Computed values

The (010) facet of PdPtGeSi in P21/m, no. 11 (7.2 Å film) was studied in DFT (LDA) (remark: doubtful: it includes the strain energy of another functional's geometry), where its surface energy equals 1.7 J/m².
The (11-20) facet of ordered Zn0.5Cd0.5Se in R3m, no. 160 (6.2 Å film) was studied in DFT-PBEsol, where its surface energy equals 0.4 J/m².
Within DFT-PBEsol, the (11-20) facet of ordered ZnS0.6Se0.4 in R3m, no. 160 (3.9 Å film) is found to have a surface energy of 0.4 J/m².
The (100) facet of Ga2Sc2Mg in P4/mbm, no. 127 (14.5 Å film) was studied in DFT-PBEsol, where its surface energy equals 1.6 J/m².
The (110) facet of zinc blende GaSb (4.3 Å film) was studied in DFT-PBE (remark: doubtful: it includes the strain energy of another functional's geometry), where its surface energy equals 0.4 J/m².
The (110) facet of Al2NiCo in P4/mmm, no. 123 (4.1 Å film) was studied in DFT-PBE, where its surface energy equals 1.9 J/m².
The (100) facet of ordered LaNiGa1.5Al0.5 in Cmmm, no. 65 (10.6 Å film) was studied in MACE-MPA-0 (machine-learned potential), where its surface energy equals 1.1 J/m².
The (010) facet of SnGeSb2Te5 in Cm, no. 8 (12.4 Å film) was studied in DFT-PBE, where its surface energy equals 0.1 J/m².
Within DFT-PBEsol, the (10-10) facet of Al2In in P-3m1, no. 164 (15.9 Å film) is found to have a surface energy of 0.4 J/m².
The (100) facet of ordered W0.5Mo0.5Si2 in Cmmm, no. 65 (4.5 Å film) was studied in DFT-PBEsol (remark: doubtful: it includes the strain energy of another functional's geometry), where its surface energy equals 2.5 J/m².
Within PET-OMat-S (machine-learned potential), the (100) facet of AgTiHf in I4mm, no. 107 (6.1 Å film) is found to have a surface energy of 1.7 J/m².
The (110) facet of ordered Si0.5Ge0.5O2 in C2221, no. 20 (15.0 Å film) was studied in SevenNet-0+D3(BJ) (machine-learned potential), where its surface energy equals 1.2 J/m².